Simulation summary

A substitutional Al impurity at the Ge site (4-fold site) in orthorhombic La₂Ir₄Ge₃Si (C222, #21) (1 out of 9) was studied in r2SCAN meta-GGA, where its electronic density of states near the Fermi level (within about 0.4 eV) equals 0.508 states/eV per atom.
Measurements on undoped CdSiP2 (I-42d) find a band gap of 2.2 eV. Within DD-r2SCANH, a substitutional Ge impurity at the Si site in tetragonal CdSiP₂ (I4̄2d, #122) (1 out of 8) is found to have a computed widest DOS gap near the Fermi level EF of 2.090 eV and a computed HOMO-LUMO gap of 2.090 eV.
monoclinic Pt₂Co₃Ni₂Al₇ (P2/m, #10) was studied in BEEF-vdW (remark: doubtful), where its enthalpy of mixing ΔH_mix from the P2/m end members Pt₂Ni₅Al₇ and Pt₂Co₅Al₇ equals 10.87 meV atom⁻¹.
Within HISS, the tetragonal Au₅Zn₄Al (110) surface (P4/mmm, #123) (8.9 Å thick film) is found to have a computed bandgap energy of 0.00 eV.